Q: What does transition-state theory on r2SCAN+rVV10 give for the reaction O-H* + HfCpCl3 → O-Hf(C5H5)Cl2* + HCl (HfCpCl3 = trichloro(cyclopentadienyl)hafnium) at a full inhibitor layer of acetylacetone (enol) (bound by Hacac + OH* → C5H7O2* + H2O; 3.3 per nm²), less one molecule per cell, on a-HfO2 with a surface OH coverage of 6.7 per nm² (in-plane cell area 1.19 nm², pressure of the gas 10 Pa) (remark: not checked against measurements; from a constrained structure, not a true saddle; one patch of a glass that a learned potential made; the inhibitors move aside, over an unknown barrier; the true top may be higher; with estimated vibrations)?
A: The Arrhenius activation energy of the reaction from the adsorbed state (250 °C) is 0.72 eV, the log10 of the prefactor of the reaction from the adsorbed state in s⁻¹ (250 °C) is 11.1, the log10 of the rate constant of the reaction from the adsorbed state in s⁻¹ (250 °C) is 4.1 and the log10 of the reaction probability per collision (250 °C) is -9.9.